First-principles data

We ran HSE06 on ordered BaGa0.5Al0.5 (space group R3m) (remark: without LO-TO splitting) and found that its highest-frequency Γ mode without LO–TO splitting is 300 cm^-1. When ZnMg2O3 (space group Immm) (+3.6% shear strain between [010] and [100]) is calculated with PBEsol (remark: without LO-TO splitting), the highest-frequency Γ mode without LO–TO splitting is 489 cm^-1.